Computed values

When Si–N acid hydrolysis with H3O⁺(aq) at Si(NH2)2-NH in cyclo-Si(NH2)2NH(SiH2NH)2 (Si3N4 cluster model) (explicit solvation by 3 further H2O, 1 mol dm⁻³ etchant, by an associative mechanism) is calculated with ωB97M-V/SMD//B3LYP-D4 (remark: this method missed its lab check), the electronic energy of the reactant complex relative to the isolated reactants is -98.0 kJ/mol, the ΔE_elec of TS1 (Si-O formation) vs. separated reactants is -77.1 kJ/mol, the electronic energy of the first intermediate (adduct) relative to the separated reactants is -88.1 kJ/mol, the relative electronic energy of TS2 (2 H transfers, separated reactants as zero) is -72.4 kJ/mol, the electronic energy of the second intermediate (adduct) relative to the isolated reactants is -102.6 kJ/mol and the ΔE(TS3) vs. separated reactants (2 H transfers) is -55.8 kJ/mol.

When Mo/NiAl(110) (single adatom, bare surface) is calculated with rev-vdW-DF2 (remark: the same calculation in r2SCAN+rVV10 missed its lab check on metal adatoms; functionals disagree on its spin), the adsorption energy relative to the free atom (negative = bound) is -3.528 eV.